Computed values

At the HSE level, the (100) surface of CaAg2GeSi [I4mm] (4.3 Å film) (remark: doubtful: it includes the strain energy of another functional's geometry) shows an E_surf of 0.99 J/m2.
According to DFT-LDA, the (100) surface of SrPd2P4 [I4/mmm] (6.9 Å film) (remark: doubtful: it includes the strain energy of another functional's geometry) has an E_surf of 0.83 J/m2.
At the GGA-PBEsol level, the (110) surface of RuSbP [Pmn21] (10.6 Å film) shows an E_surf of 1.31 J/m2.
According to BEEF-vdW, a Cu2CdSiS2Se2(110) slab [Fmm2, #42] (d_slab = 8.3 Å) (remark: doubtful: it includes the strain energy of another functional's geometry) has an E_surf of 0.59 J/m2.
At the GGA-PBEsol level, the (010) surface of Zr8CN2 [C2/m] (3.8 Å film) shows an E_surf of 2.03 J/m2.
At the HSE level, the (001) surface plane of palladium zinc arsenide Pd8Zn2As [Immm, #71] (d_slab = 19.7 Å) (remark: doubtful: it includes the strain energy of another functional's geometry) shows an E_surf of 1.33 J/m2.
At the HSE level, an intermetallic Pd4Au3Sn2(100) slab [C2/m, #12] (d_slab = 8.4 Å) (remark: doubtful: it includes the strain energy of another functional's geometry) shows an E_surf of 1.20 J/m2.
According to r²SCAN, an intermetallic HfPtNiIn(110) slab [F-43m, #216] (d_slab = 4.5 Å) has an E_surf of 1.43 J/m2.
According to GGA-PBEsol, the (010) surface of BaCuBiSe3 [P21/m] (10.4 Å film) has an E_surf of 0.53 J/m2.
At the r²SCAN level, an intermetallic RuPt4Pd3(100) slab [I4/mmm, #139] (d_slab = 5.8 Å) shows an E_surf of 2.12 J/m2.
According to PET-OMat-S (machine-learned potential), the (100) surface plane of titanium carbide Ti3C [Immm, #71] (d_slab = 9.1 Å) has an E_surf of 2.49 J/m2.
According to DFT-LDA, an intermetallic Au2Al(001) slab [I41/amd, #141] (d_slab = 17.1 Å) (remark: doubtful: it includes the strain energy of another functional's geometry) has an E_surf of 0.79 J/m2.
At the SevenNet-0 (machine-learned potential) level, the (100) surface plane of yttrium niobium nitride YNbN2 [Pnma, #62] (d_slab = 14.0 Å) shows an E_surf of 1.86 J/m2.
According to EAM (force field), the (100) surface of TaPd8 [I4/mmm] (8.2 Å film) has an E_surf of 1.62 J/m2.
At the r²SCAN level, an intermetallic YNiSn(10-10) slab [P-62m, #189] (d_slab = 18.7 Å) shows an E_surf of 1.48 J/m2.
According to HSE, the (010) surface of HT-TiPtGe [Pnma] (7.7 Å film) (remark: doubtful: it includes the strain energy of another functional's geometry) has an E_surf of 2.12 J/m2.
According to GGA-PBEsol, the (010) surface of Al2NP [Cm] (8.7 Å film) has an E_surf of 1.00 J/m2.
At the HISS level, the (11-20) surface plane of molybdenum cobalt silicide MoCo3Si5 [P3m1, #156] (d_slab = 3.8 Å) (remark: doubtful: it includes the strain energy of another functional's geometry) shows an E_surf of 2.34 J/m2.
At the HSE12+SOC level, the (110) surface plane of cesium palladium chloride CsPdCl3 [Ibam, #72] (d_slab = 8.3 Å) (remark: doubtful: it includes the strain energy of another functional's geometry) shows an E_surf of 0.13 J/m2.
According to HSE, an intermetallic TaCu2(11-20) slab [P6/mmm, #191] (d_slab = 4.2 Å) (remark: doubtful: it includes the strain energy of another functional's geometry) has an E_surf of 2.06 J/m2.
According to r²SCAN-L, an intermetallic VAu3(101) slab [P4/nmm, #129] (d_slab = 9.1 Å) (remark: doubtful: it includes the strain energy of another functional's geometry) has an E_surf of 1.05 J/m2.
At the HISS level, a Heusler ScPd2In(110) slab [Fm-3m, #225] (d_slab = 6.9 Å) (remark: doubtful: it includes the strain energy of another functional's geometry) shows an E_surf of 1.31 J/m2.
According to AM05, the (110) surface plane of barium hafnium oxide Ba2Hf3O8 [C2/m, #12] (d_slab = 17.1 Å) (remark: doubtful: it includes the strain energy of another functional's geometry) has an E_surf of 0.88 J/m2.
At the PET-OMat-S (machine-learned potential) level, an intermetallic NbV2Ga2(001) slab [C2/m, #12] (d_slab = 4.8 Å) shows an E_surf of 2.21 J/m2.